DFT results

Formula & Symmetry & Case & Method & Remark & Result \\
\hline
hcp Fe & P63/mmc & (0001) surface, 5.8 Å film & DFT (PBE) & doubtful & density of states within about 0.2 eV of the Fermi level 1.369 states/eV per atom \\
orthorhombic LiFe$_{2}$ZnAs$_{2}$ & Pmma, orthorhombic & (1 1 0) surface, 5.8 Å thick film & rVV10 & doubtful & density of states within about 0.2 eV of the Fermi level 0.942 states/eV per atom \\
hexagonal Hf$_{5}$Zr & P$\bar{6}$m2, hexagonal & - & vdW-DF-cx & - & density of states within about 0.2 eV of the Fermi level 0.807 states/eV per atom \\
monoclinic PtAs$_{2}$ & C2/m, monoclinic & (0 0 1) surface, 22.1 Å thick film & optB88-vdW & - & density of states within about 0.2 eV of the Fermi level 0.388 states/eV per atom \\
orthorhombic TiNiSi$_{2}$ & Pmmn, orthorhombic & (1 0 0) surface, 7.7 Å thick film & DFT (PBE) & - & density of states within about 0.2 eV of the Fermi level 0.546 states/eV per atom \\
TiSi2 & - & (001) film, about 11 Å thick & DFT (PBEsol) & - & density of states within about 0.2 eV of the Fermi level 0.557 states/eV per atom \\
CdI2-type FeI$_{2}$ & - & 2D sheet, 4-layer stack & rev-vdW-DF2 & not the ground state & density of states within about 0.2 eV of the Fermi level 1.105 states/eV per atom; spin polarisation near the Fermi level -96.73 %; largest spin moment on one atom 3.361 μB \\
cubic PbGe & F$\bar{4}$3m, cubic & (1 1 0) surface, 11.4 Å thick film & DFT (PBEsol) & doubtful & density of states within about 0.2 eV of the Fermi level 0.228 states/eV per atom \\